[r²SCAN] low-density amorphous InGaZnO4 (5.53 g/cm³), In atom (bonded to 5 O; to 6 O without the defect; 3.11 Å from the defect) at interstitial H (charge +1; as a hydroxyl; nearest metals In at 2.6 Å, In at 2.7 Å, Zn at 2.8 Å, Zn at 3.0 Å and In at 3.1 Å) (remark: such values missed their lab check, which had only other elements; a learned potential made the glass): quadrupole coupling C_Q of ¹¹⁵In = 245 MHz, field-gradient asymmetry η = 0.28